[r2SCAN] MgAl₂Ti₃O₁₀ [P-1] (remark: without LO-TO splitting): ω_max(Γ) = 806 cm-1
[r²SCAN, under hydrostatic pressure] ZnBeS2 [I-42d]: bulk modulus from hydrostatic compression = 87 GPa
[r²SCANh, of the electrons alone, at long wavelengths] delafossite CuScO₂ [R-3m]: n_max − n_min = 0.194, refr. index = 2.235
[r²SCAN+rVV10] Zn₂InPS₂ [Pca2₁], temperature: 300: κ_ph ∥ c (300 K, BTE, r2SCAN) = 20.97 W/m·K
[Boltzmann equation in r²SCAN+U] ZnNiPt2O6 [Cmmm]: off-diagonal share of the phonon thermal conductivity at 300 K in an r2SCAN+U BTE calculation = 0.87 %, lattice thermal conductivity anisotropy κ_max/κ_min at 300 K (r2SCAN+U, BTE) = 1.88, lattice thermal conductivity along the least conductive direction at 300 K (BTE, r2SCAN+U) = 18.79 W/m·K, mean relative phonon linewidth at 300 K (BTE, r2SCAN+U) = 1.44 %, r2SCAN+U direction-averaged lattice thermal conductivity κ_L at 300 K = 26.1 W/m·K
[r2SCAN] LiSrO [P4/nmm]: formation energy per atom = -1.96 eV/atom
[r2SCAN] (101)-oriented Ti₂MoC₂ surface [C2/m]: workfunction = 4.22 eV
[r2SCAN] RuP [P-1]: shear modulus = 103 GPa, Young's modulus = 268 GPa
[r²SCAN, for the best-conducting or the mean polarisation] Mg₃SnN [Pm-3m] (remark: above a zero of ε1 at 1.87 eV that is too damped to count): ħω_p of the lowest plasmon (most conductive polarisation or polarisation average) = 13.83 eV
[r2SCAN] Zn2GaO2N [P3m1], (11-20) surface: ionization potential = 5.69 eV
[HSE06] Cs4Zn7Sn6Sb10 [R3c]: formation energy per atom = -0.28 eV/atom
[an optimally tuned hybrid (PBE-based)] Ag₂ZnSnS₄ [Pc]: tuned fraction of short-range exact exchange = 26.5 %, spread of the WF selected for tuning = 2.15 Å²